Calculations on the aqueous-phase reaction between H<sub>2</sub>O and Hf(OH)<sub>3</sub>(NHHf(OH)<sub>3</sub>) producing Hf(OH)<sub>3</sub>(NH<sub>2</sub>) and Hf(OH)<sub>4</sub> (solutes in molecular (undissociated) form, 1 M in pure water, implicit solvation only) with DLPNO-CCSD(T)/CBS//B3LYP-D4 plus ωB97M-V/SMD solvation (remark: checked against only a few measurements) yield a Gibbs energy of reaction at 25 °C of -59.2 kJ/mol.

With LC-ωPBE-D3(BJ)/SMD//B3LYP-D4, we obtain for NH<sub>2</sub>OH + Ge(OH)(GeH<sub>3</sub>)<sub>3</sub> → Ge(OH)(GeH<sub>3</sub>)<sub>2</sub>(ONH<sub>2</sub>) + GeH<sub>4</sub> (in water) (solutes in molecular (undissociated) form, 1 M in pure water, implicit solvation only) (remark: checked against only a few measurements) a Gibbs energy of reaction at 25 °C of 0.4 kJ/mol.

Calculations on the aqueous reaction H2O + Ge(OH)3(NHGeF3) → Ge(OH)3(NH2) + GeF3(OH) (undissociated molecules at 1 mol/L in pure water, no explicit solvent) with DLPNO-CCSD(T)/CBS//B3LYP-D4 plus ωB97M-V/SMD solvation (remark: checked against only a few measurements) yield a Gibbs energy of reaction at 25 °C of -5.9 kJ/mol.

With ωB97M-V/C-PCM//B3LYP-D4, we obtain for the aqueous-phase reaction between H<sub>2</sub>O and SiF<sub>3</sub>(OAl(OH)<sub>2</sub>(H<sub>2</sub>O)) producing SiF<sub>3</sub>(OH) and Al(OH)<sub>3</sub>(H<sub>2</sub>O) (solutes in molecular (undissociated) form, 1 M in pure water, implicit solvation only) (remark: checked against only a few measurements) a Gibbs energy of reaction at 25 °C of 28.3 kJ/mol.

Calculations on CH<sub>3</sub>C(O)OOH + SiF<sub>3</sub>(SiH<sub>2</sub>SiH<sub>3</sub>) → CH<sub>3</sub>COOH + SiF<sub>3</sub>(OSiH<sub>2</sub>SiH<sub>3</sub>) (in water) (solutes in molecular (undissociated) form, 1 M in pure water, implicit solvation only) with r2SCAN-D4/SMD//B3LYP-D4 (remark: checked against only a few measurements) yield a Gibbs energy of reaction at 25 °C of -510.8 kJ/mol.

Calculations on the aqueous-phase reaction between HF and Hf(OH)<sub>3</sub>(OHfF<sub>2</sub>(OH)) producing HfF<sub>3</sub>(OH) and Hf(OH)<sub>4</sub> (solutes in molecular (undissociated) form, 1 M in pure water, implicit solvation only) with r2SCAN-D4/SMD//B3LYP-D4 (remark: checked against only a few measurements; the continuum hydrates HF too weakly) yield a Gibbs energy of reaction at 25 °C of -42.6 kJ/mol.

With PBE0-D3(BJ)/SMD//B3LYP-D4, we obtain for the aqueous reaction CH3C(O)OOH + Si(OH)3(Si(OH)3) → CH3COOH + Si(OH)3(OSi(OH)3) (solutes in molecular (undissociated) form, 1 M in pure water, implicit solvation only) (remark: checked against only a few measurements) a Gibbs energy of reaction at 25 °C of -565.5 kJ/mol.

With LC-ωPBE-D3(BJ)/SMD//B3LYP-D4, we obtain for the aqueous-phase reaction between H<sub>2</sub>O and SnF<sub>3</sub>(OSi(OH)<sub>3</sub>) producing Si(OH)<sub>4</sub> and SnF<sub>3</sub>(OH) (solutes in molecular (undissociated) form, 1 M in pure water, implicit solvation only) (remark: checked against only a few measurements) a Gibbs energy of reaction at 25 °C of -10.8 kJ/mol.

With r2SCAN-D4/SMD//B3LYP-D4, we obtain for the aqueous reaction H2O + Ga(OH)2(NHGaF2(H2O))(H2O) → Ga(OH)2(NH2)(H2O) + GaF2(OH)(H2O) (undissociated molecules at 1 mol/L in pure water, no explicit solvent) (remark: checked against only a few measurements) a Gibbs energy of reaction at 25 °C of -1.1 kJ/mol.

With PBE0-D3(BJ)/SMD//B3LYP-D4, we obtain for S(O)<sub>2</sub>(OH)(OOH) + SiH<sub>2</sub>(OH)(SiH<sub>3</sub>) → H<sub>2</sub>SO<sub>4</sub> + SiH<sub>2</sub>(OH)(OSiH<sub>3</sub>) (in water) (solutes in molecular (undissociated) form, 1 M in pure water, implicit solvation only) (remark: checked against only a few measurements) a Gibbs energy of reaction at 25 °C of -532.5 kJ/mol.

With LC-ωPBE-D3(BJ)/SMD//B3LYP-D4, we obtain for H<sub>2</sub>O + Sc(OH)<sub>2</sub>(NHScF(OH)(H<sub>2</sub>O))(H<sub>2</sub>O) → Sc(OH)<sub>2</sub>(NH<sub>2</sub>)(H<sub>2</sub>O) + ScF(OH)<sub>2</sub>(H<sub>2</sub>O) in aqueous solution (solutes in molecular (undissociated) form, 1 M in pure water, implicit solvation only) (remark: checked against only a few measurements) a Gibbs energy of reaction at 25 °C of -46.0 kJ/mol.

With PBE0-D3(BJ)/SMD//B3LYP-D4, we obtain for the aqueous reaction H2O2 + Ti(OH)(OSiH3)3 → Ti(OH)(OOH)(OSiH3)2 + SiH3(OH) (undissociated molecules at 1 mol/L in pure water, no explicit solvent) (remark: checked against only a few measurements) a Gibbs energy of reaction at 25 °C of 17.5 kJ/mol.

With DLPNO-CCSD(T)/CBS//B3LYP-D4 plus ωB97M-V/SMD solvation, we obtain for the aqueous reaction H2O + H12OSi6 (SMILES O[SiH]1[SiH2][SiH2][SiH2][SiH2][SiH2]1) → SiH(OH)2(SiH2SiH2SiH2SiH2SiH3) (solutes in molecular (undissociated) form, 1 M in pure water, implicit solvation only) (remark: checked against only a few measurements) a Gibbs energy of reaction at 25 °C of -72.2 kJ/mol.

With r2SCAN-D4/SMD//B3LYP-D4, we obtain for H<sub>2</sub>O<sub>2</sub> + Ge(GeH<sub>3</sub>)<sub>3</sub>(OGeH<sub>3</sub>) → Ge(OOH)(GeH<sub>3</sub>)<sub>3</sub> + GeH<sub>3</sub>(OH) (in water) (solutes in molecular (undissociated) form, 1 M in pure water, implicit solvation only) (remark: checked against only a few measurements) a Gibbs energy of reaction at 25 °C of -6.2 kJ/mol.

Calculations on the aqueous reaction H2O2 + SiF(OH)2(NHSiH3) → SiH3(NH2) + SiF(OH)2(OOH) (undissociated molecules at 1 mol/L in pure water, no explicit solvent) with ωB97M-V/C-PCM//B3LYP-D4 (remark: checked against only a few measurements) yield a Gibbs energy of reaction at 25 °C of -10.4 kJ/mol.

With ωB97M-V/SMD//B3LYP-D4, we obtain for HOCl + Si(SiH<sub>3</sub>)<sub>4</sub> → HCl + Si(SiH<sub>3</sub>)<sub>3</sub>(OSiH<sub>3</sub>) (in water) (solutes in molecular (undissociated) form, 1 M in pure water, implicit solvation only) (remark: checked against only a few measurements) a Gibbs energy of reaction at 25 °C of -380.1 kJ/mol and an electronic energy of reaction of -383.2 kJ/mol.

Calculations on the aqueous reaction H3PO4 + Y(OH)2(OYF2(H2O))(H2O) → YF2(OP(O)(OH)2)(H2O) + Y(OH)3(H2O) (solutes in molecular (undissociated) form, 1 M in pure water, implicit solvation only) with ωB97M-V/SMD//B3LYP-D4 (remark: checked against only a few measurements) yield a Gibbs energy of reaction at 25 °C of -25.3 kJ/mol and an electronic energy of reaction of -21.8 kJ/mol.

Calculations on the aqueous reaction CH3COOH + SiF3(N(SiH3)2) → SiF3(OC(O)(CH3)) + SiH3(NHSiH3) (undissociated molecules at 1 mol/L in pure water, no explicit solvent) with r2SCAN-D4/SMD//B3LYP-D4 (remark: checked against only a few measurements) yield a Gibbs energy of reaction at 25 °C of -1.6 kJ/mol.

With LC-ωPBE-D3(BJ)/SMD//B3LYP-D4, we obtain for H2O2(aq) + Al(OH)2(NHAlCl2(H2O))(H2O)(aq) → AlCl2(OOH)(H2O)(aq) + Al(OH)2(NH2)(H2O)(aq) (non-ionized species at 1 mol·L⁻¹ in pure water, solvent not modeled explicitly) (remark: checked against only a few measurements) a Gibbs energy of reaction at 25 °C of -1.7 kJ/mol.

With r2SCAN-D4/SMD//B3LYP-D4, we obtain for Si(OH)<sub>2</sub>(CH<sub>3</sub>)<sub>2</sub> + H<sub>2</sub>O → CH<sub>4</sub> + Si(OH)<sub>3</sub>(CH<sub>3</sub>) (in water) (solutes in molecular (undissociated) form, 1 M in pure water, implicit solvation only) (remark: checked against only a few measurements) a Gibbs energy of reaction at 25 °C of -109.5 kJ/mol.

With ωB97M-V/C-PCM//B3LYP-D4, we obtain for the forward reaction of the aqueous equilibrium HF + [Si(O)(OSiH<sub>3</sub>)<sub>3</sub>]⁻ ⇌ SiH<sub>3</sub>(OH) + [Si(O)F(OSiH<sub>3</sub>)<sub>2</sub>]⁻ (solutes in molecular (undissociated) form, 1 M in pure water, implicit solvation only) (remark: checked against only a few measurements; continuum solvation is poor at so high a charge) a Gibbs energy of reaction at 25 °C of -35.6 kJ/mol.

Calculations on the aqueous reaction H3PO4 + H8O13Si8 (SMILES O[Si]12O[SiH]3O[SiH]4O[SiH]5O[SiH](O3)O[SiH](O[SiH](O5)O[SiH](O4)O1)O2) → H2O + H9O16PSi8 (SMILES O=P(O)(O)O[Si]12O[SiH]3O[SiH]4O[SiH]5O[SiH](O3)O[SiH](O[SiH](O5)O[SiH](O4)O1)O2) (solutes in molecular (undissociated) form, 1 M in pure water, implicit solvation only) with ωB97M-V/SMD//B3LYP-D4 (remark: checked against only a few measurements) yield a Gibbs energy of reaction at 25 °C of 15.8 kJ/mol and an electronic energy of reaction of -7.2 kJ/mol.

With PBE0-D3(BJ)/SMD//B3LYP-D4, we obtain for SiF<sub>3</sub>(SiH<sub>3</sub>) + NH<sub>2</sub>OH → SiF<sub>3</sub>(ONH<sub>2</sub>) + SiH<sub>4</sub> (in water) (solutes in molecular (undissociated) form, 1 M in pure water, implicit solvation only) (remark: checked against only a few measurements) a Gibbs energy of reaction at 25 °C of -82.5 kJ/mol.

With PBE0-D3(BJ)/SMD//B3LYP-D4, we obtain for the aqueous reaction step H<sub>2</sub>O<sub>2</sub> + Si(OH)<sub>3</sub>(Ge(GeH<sub>3</sub>)<sub>3</sub>) → H<sub>2</sub>O + Si(OH)<sub>3</sub>(OGe(GeH<sub>3</sub>)<sub>3</sub>) (solutes in molecular (undissociated) form, 1 M in pure water, implicit solvation only) (remark: checked against only a few measurements) a Gibbs energy of reaction at 25 °C of -430.0 kJ/mol.